| formula | space group | system | theory | remark | calculated band-gap energy [eV] |
|---|---|---|---|---|---|
| tetragonal CoPt2Ni5 | I4/mmm | under uniaxial strain of +1.5% in the [001] direction, other dimensions fixed | LDA | - | 0.00 |
| Ca2MnI6 | P-31m | at 0.5 GPa | rev-vdW-DF2 | - | 1.63 |
| FePd7 | I4/mmm | - | HSE | - | 0.00 |
| monoclinic ordered Li2Si0.5Ge0.5S3 | Cm | - | SOGGA | - | 1.32 |
| KGaBr6 | P1 | -3% uniaxial strain along [001], other dimensions held | r2SCANh | - | 3.11 |
| triclinic C32H30O8S2 | P-1 | at 0.5 GPa | M05-2X | - | 3.29 |
| Rb2SrSn2S4 | C2/m | +2% biaxial strain in the (001) plane, other dimensions held | HSE | - | 1.40 |
| Ag2CuAlSe4 | I-4 | +3.6% uniaxial strain along [001] | HSE | - | 0.00 |
| triclinic C5H9NO3S | P1 | at 4.5 GPa | optB88-vdW | - | 3.75 |
| cubic LiLuPdGe | F-43m | - | HSEsol | - | 0.65 |
| monoclinic ordered Hf0.5Ti0.5SSe | Cm | - | rVV10 | doubtful: the gap is so narrow that the bands may be crossed or inverted | 0.05 |
| orthorhombic Cr2CuN | Pmmn | - | HSE12 | - | 0.00 |
| orthorhombic ScCoZn | Imma | ε_biax = +2% in the (100) plane | AM05 | - | 0.00 |
| rhombohedral MnGaSbS | R3m | - | HSE | not the ground state | 0.93 |
| tetragonal MgSnBi2 | P4/mmm | at the lattice parameters of CdSnBi2 | HSE | - | 0.00 |
| rhombohedral PdAu2Al4 | R-3m | - | HSE | - | 0.00 |